DFT results

Q: What does DFT (r2SCAN) give for NiRh3Ag2Cu6 (I4mm)?
A: The near-Fermi-level density of states (DOS, window half-width ≈ 0.4 eV) is 0.794 states/eV per atom, the spin polarization around the Fermi energy is -44.94 %, the largest local spin magnetic moment μ_spin is 0.798 μB and the enthalpy of mixing ΔH_mix from the P4/mmm end members Rh2AgCu3 and Ni2AgCu3 is -0.244 meV per atom.

Task: estimate the HISS result for a neutral Mg vacancy in MgMoPd6 (P4/mmm) (32-atom cell).
Answer: near-Fermi-level density of states (DOS, window half-width ≈ 0.4 eV) 0.311 states/eV per atom

Q: What does TM give for Ca2Pd3AuAl4 (No. 115)?
A: The near-Fermi-level density of states (DOS, window half-width ≈ 0.4 eV) is 0.497 states/eV per atom.

Task: estimate the TM result for La2AgSi (No. 11).
Answer: near-Fermi-level density of states (DOS, window half-width ≈ 0.4 eV) 0.992 states/eV per atom

Q: What does DFT (r2SCAN) give for a Mo-for-Au substitution in Nb3Au (No. 223) (substitution level 1/8)?
A: The near-Fermi-level density of states (DOS, window half-width ≈ 0.4 eV) is 1.040 states/eV per atom.

Q: What does DFT (r2SCAN) give for a Ga-for-B substitution in AlB2-type scandium diboride (No. 191) (substitution level 1/16)?
A: The near-Fermi-level density of states (DOS, window half-width ≈ 0.4 eV) is 0.290 states/eV per atom.

Task: estimate the DFT-PBEsol result for a neutral vacant Mg site (site 1 of 2) in Mg2HfZrRh4 (No. 123) (32 atoms per supercell).
Answer: near-Fermi-level density of states (DOS, window half-width ≈ 0.4 eV) 0.297 states/eV per atom

Q: What does DFT (r2SCAN) give for a neutral Al-on-Ca antisite defect (18-fold site) in Ca2Al3Si4 (No. 4) (36 atoms per supercell)?
A: The near-Fermi-level density of states (DOS, window half-width ≈ 0.4 eV) is 0.324 states/eV per atom.

Q: What does HSE12 give for Pt6Ni5Al (No. 12)?
A: The near-Fermi-level density of states (DOS, window half-width ≈ 0.4 eV) is 0.232 states/eV per atom, the spin polarization around the Fermi energy is -18.45 % and the largest local spin magnetic moment μ_spin is 1.448 μB.

Q: What does r²SCAN+D3(BJ) give for a Cl-for-Se substitution (site 2 of 7) in ordered HfSe1.75Te0.25 (No. 156) (doped with 4.76% chlorine)?
A: The near-Fermi-level density of states (DOS, window half-width ≈ 0.4 eV) is 0.216 states/eV per atom.

Q: What does hybrid DFT (HSE06) give for an Al-for-B substitution (6-fold site) in Ru2B3 (No. 194) (substitution level 1/24)?
A: The near-Fermi-level density of states (DOS, window half-width ≈ 0.4 eV) is 0.163 states/eV per atom.

Q: What does DFT (LDA) give for a neutral Sn-on-In antisite in In3Sn (Pm-3m) (32-atom cell) (remark: doubtful)?
A: The near-Fermi-level density of states (DOS, window half-width ≈ 0.4 eV) is 0.506 states/eV per atom.

Q: What does DFT (r2SCAN) give for YIrInGa4 (No. 123)?
A: The near-Fermi-level density of states (DOS, window half-width ≈ 0.4 eV) is 0.278 states/eV per atom.

Task: estimate the r²SCAN+D3(BJ) result for MgRh2PtB (P4/mmm).
Answer: near-Fermi-level density of states (DOS, window half-width ≈ 0.4 eV) 0.586 states/eV per atom

Q: What does MS1 give for a Zn-for-Pt substitution in LaPtCu4 (No. 216) (substitution level 1/4)?
A: The near-Fermi-level density of states (DOS, window half-width ≈ 0.4 eV) is 0.456 states/eV per atom.

Task: estimate the DFT-PBEsol result for a Ca-for-Sr substitution in SrRu2GeP (No. 107) (doped with 11.1% calcium).
Answer: near-Fermi-level density of states (DOS, window half-width ≈ 0.4 eV) 0.460 states/eV per atom

Q: What does hybrid DFT (HSE06) give for a neutral Pt vacancy (8-fold site) in La2Pt6Pd2P (Cm) (33-atom cell)?
A: The near-Fermi-level density of states (DOS, window half-width ≈ 0.4 eV) is 0.374 states/eV per atom.

Task: estimate the rev-vdW-DF2 result for an Ag-for-Rh substitution in RhCu2 (No. 164) (substitution level 1/9).
Answer: near-Fermi-level density of states (DOS, window half-width ≈ 0.4 eV) 0.706 states/eV per atom

Q: What does DFT-PBEsol give for IrAg2NiAl4 (No. 42)?
A: The near-Fermi-level density of states (DOS, window half-width ≈ 0.4 eV) is 0.280 states/eV per atom.

Task: estimate the SG4 result for Rh2CuSi (No. 225).
Answer: near-Fermi-level density of states (DOS, window half-width ≈ 0.4 eV) 0.469 states/eV per atom

Task: estimate the DFT (r2SCAN) result for V2Fe3Pt3 (No. 47) (remark: doubtful).
Answer: near-Fermi-level density of states (DOS, window half-width ≈ 0.4 eV) 0.599 states/eV per atom, spin polarization around the Fermi energy -75.61 % and largest local spin magnetic moment μ_spin 3.048 μB

Q: What does DFT-PBEsol give for an In-for-Al substitution in LaYAl2 (No. 123) (substitution level 1/16)?
A: The near-Fermi-level density of states (DOS, window half-width ≈ 0.4 eV) is 0.517 states/eV per atom.

Q: What does MVS give for NbPt8 (I4/mmm)?
A: The near-Fermi-level density of states (DOS, window half-width ≈ 0.4 eV) is 0.773 states/eV per atom.

Q: What does TASK give for a 2D sheet of WReSe4?
A: The near-Fermi-level density of states (DOS, window half-width ≈ 0.4 eV) is 0.364 states/eV per atom.